Computed values

hybrid DFT (HSE06) predicts that Ir at the Ga position in monoclinic InGaZnO₄ [P2/m, No. 10] (Ga and Zn ordered in rows, charge +1, spin 1/2, about Cs symmetry, nucleus: In with 6 O at 2.16 to 2.23 Å, 5.0 Å from the atom with the most spin, mean of 2 alike) (remark: the isotropic part lacks core polarization) has an isotropic part of the ¹¹⁵In hyperfine interaction of 3.26 MHz and a ¹¹⁵In dipolar hyperfine coupling T (A∥ = A_iso + 2T) of 0.19 MHz. r2SCAN on HSE06 geometries predicts that the N-Ge pair (N_O–Ge_In) in bixbyite In₂O₃ [Ia-3, No. 206] (charge +3, spin 1/2, on the In site with 6 O at a mean 2.19 Å, about C1 symmetry, nucleus: In with 5 O at 2.12 to 2.15 Å, 2.88 Å from the atom with the most spin) (remark: the isotropic part lacks core polarization) has an isotropic part of the ¹¹⁵In hyperfine interaction of -21.2 MHz and a ¹¹⁵In dipolar hyperfine coupling T (A∥ = A_iso + 2T) of 1.00 MHz.